Simulation summary

| Compound | Symmetry | Case | Theory | Remark | Result |
|---|---|---|---|---|---|
| the reaction SiHCl3* → SiCl3* + H* on Si-terminated TaSi2(10-12) precovered with 17.7 Ta per nm² | - | 1.53 nm² cell | optB88-vdW//rev-vdW-DF2 | the same calculation in rev-vdW-DF2 missed its lab check on clean surfaces' barriers; the layer has a lower arrangement that the search missed; the surface itself rearranges; the path may rise further; only an estimate, as no saddle converged | transition-state level on the energy profile, with the gas-phase reactant as zero -0.68 eV |
| Ru | P63/mmc | Ti-F pair (Ti on Ru's site and F off-centre on a vacant Ru site), 96-site supercell | RPBE on rescaled r2SCAN geometries | the same calculation in r2SCAN missed its lab check on indium's pairs in Cu and Ag; may include binding to the vacancy beside F; the interaction reaches far, so further shells and periodic images may matter | binding energy E_b in the most energetically favorable arrangement identified (positive values indicate attraction) 0.907 eV |
| the aqueous reaction Si(NH2)2(NHSiH3)2 + H2O2 → SiH3(NH2) + Si(NH2)2(OOH)(NHSiH3) | - | undissociated molecules at 1 mol/L in pure water, no explicit solvent | ωB97M-V/C-PCM//B3LYP-D4 | checked against only a few measurements | G(products) − G(reactants) at 25 °C -28.7 kJ/mol |
| gas-phase dissociation CoCp(chd)⁻ → CoCp⁻ + chd | - | chd: 1,3-cyclohexadiene | ωB97M-V//ωB97X-D3(BJ) | not checked against measurements; the double hybrid and the other functionals disagree; spin-contaminated; a structure keeps a stray imaginary mode | 0 K dissociation energy 1.66 eV |
| single Cr adatom at a type-A step edge (square microfacet) of Rh(111) | - | - | r2SCAN+rVV10 | this method missed its lab check on metal adatoms; the slab's magnetism may be an artefact | adsorption energy of the adatom attached to the step from the lower terrace, free-atom reference (negative = bound) -4.227 eV |
| reaction Al(CH3CH(CH2)CH3)F2* → Al(CH3CH(CH2)CH3)F* + F* on Al-terminated D023-ZrAl3(110) | - | - | optB88-vdW//rev-vdW-DF2 | the same calculation in rev-vdW-DF2 missed its lab check | activation barrier relative to the adsorbed reactant 0.47 eV; transition-state level on the energy profile, with the gas-phase reactant as zero -1.73 eV |
| amorphous In-Ga-O with In:Ga = 1:2 | - | O atom (bonded to 1 In and 2 Ga; 2.22 Å from the defect) at an O vacancy holding one H (charge -1; as H on metal; the missing O was bonded to 2 In and 2 Ga; nearest metals In at 1.8 Å, Ga at 2.0 Å, In at 2.1 Å, Ga at 2.5 Å and Ga at 3.7 Å) | r²SCAN | such values missed their lab check; a learned potential made the glass; metals trap two of the electrons, and in HSE06 such forms are almost never as stable as charge +1 | ¹⁷O QCC (C_Q) 5.31 MHz; η_Q 0.41 |
| amorphous Ga-Zn-O with Ga:Zn = 5:1 | - | Ga atom (bonded to 4 O; 2.33 Å from the defect) at interstitial H (charge +1; as a hydroxyl; nearest metals Ga at 2.3 Å, Zn at 2.3 Å, Ga at 2.7 Å, Ga at 3.0 Å and Ga at 3.6 Å) | r²SCAN | not checked against measurements; a learned potential made the glass; without the cell's charged background, about 0.2 eV higher per unit of positive charge; with the core hole its sign may differ | Ga 1s XPS binding energy shift (initial-state approximation) referenced to the mean of all Ga sites in the defect-free film -0.23 eV; defect-induced initial-state shift in the Ga 1s binding energy of the same atom -0.13 eV |